Calculated properties

alpha-Ga2O3, Cu_Ga, neutral defect with 2 unpaired electrons, concentration 1 × 10²⁰ cm⁻³, directionally averaged
functional: r2SCAN + T-matrix and Boltzmann transport
remark: this method missed its lab check; leaves out scattering by the defect's spin or reorientation
lattice thermal conductivity at 200 K: 27.6 W/(m K)
lattice thermal conductivity at 400 K: 11.6 W/(m K)
lattice thermal conductivity at 600 K: 7.48 W/(m K)

amorphous In2O3 (a-In2O3), In atom (neighbours O at 2.05, 2.08, 2.12 and 2.33 Å; nearest metal In at 3.26 Å; 2.1 Å from the defect) with the most spin in its sphere at an O vacancy with one H 3.3 Å away (charge 0; as H on metal; the missing O was bonded to 3 In; the metals nearest to the vacant site are In at 1.6 Å, In at 2.1 Å, In at 2.4 Å, In at 3.1 Å and In at 3.8 Å)
functional: HSE06 on r2SCAN geometries
remark: a learned potential made the glass; this form is never the stable one in HSE06
net s spin on the atom (in its PAW sphere): 0.062 electrons
net p spin on the atom (in its PAW sphere): 0.058 electrons
net d spin on the atom (in its PAW sphere): 0.009 electrons

sinoite (Si2N2O), Sb_Si, N↑ − N↓ equivalent to 0 μB at q = +1 and 1 μB at q = 0
functional: HSE06
remark: such values missed their lab check
relaxation energy (charge +1, from the geometry of charge 0): 1.76 eV
Huang Rhys factor (charge +1, from the geometry of charge 0): 58
effective phonon energy (charge +1, along the +1/0 configuration coordinate): 27 meV
relaxation energy (charge 0, from the geometry of charge +1): 1.70 eV
Huang Rhys factor (charge 0, from the geometry of charge +1): 47
effective phonon energy (charge 0, along the +1/0 configuration coordinate): 32 meV

monoclinic HfO2(010) between Mo(110) electrodes with 5.6 more O per nm², O atom (bonded to 3 Hf at 2.04 to 2.13 Å; 2.6 Å from the defect's centre; 3.8 Å into the monoclinic HfO2(010) from the electrode's outer plane) at interstitial H (1.6 Å into the monoclinic HfO2(010) from the electrode's outer plane) in a stack
functional: r2SCAN ΔSCF
remark: atoms' shifts narrowly missed their lab check; one small model of the interface
core-level O 1s binding-energy shift (relative to the same atom without the defect): -0.15 eV

RuO2 (space group P42/mnm), Cl trapped at a vacancy of O, Cl next to 3 Ru and 5 O
functional: r²SCAN
remark: run without spin, though r2SCAN would give the crystal moments
Bader charge of Cl: -0.36 e
Bader volume of Cl: 15.4 Å³

Ru(CO)5 adsorbed on the Ru(0001) surface precovered with 7.5 × 10^14 CO/cm², A = 1.59 nm²
functional: r2SCAN+rVV10//rev-vdW-DF2
remark: the same calculation in rev-vdW-DF2 missed its lab check on clean surfaces; a ligand is bound by another atom than usual; an adsorbed state may be short-lived
adsorption energy (negative if bound): -4.39 eV

amorphous indium-zinc oxide (5:1 In:Zn), O atom (bonded to 4 In at 2.16 to 2.43 Å), melt-quench model no. 4, without defects
functional: r²SCAN
remark: such values missed their lab check; a learned potential made the glass
quadrupole coupling C_Q of ¹⁷O: 2.19 MHz
field-gradient asymmetry η: 0.51

individual magnesium atom adsorbed on Si(111) whose outermost atoms are each terminated by one fluorine atom
functional: transition-state theory on rev-vdW-DF2 with r2SCAN+rVV10's prefactor
remark: the same calculation in r2SCAN+rVV10 missed its lab check on barriers; an idealized termination
rate per path of hopping in the easiest direction (25 °C): 1.5e+09 s⁻¹
rate per path of hopping in the easiest direction (100 °C): 7.3e+09 s⁻¹
rate per path of hopping in the easiest direction (250 °C): 4.6e+10 s⁻¹
rate per path of hopping in the easiest direction (400 °C): 1.3e+11 s⁻¹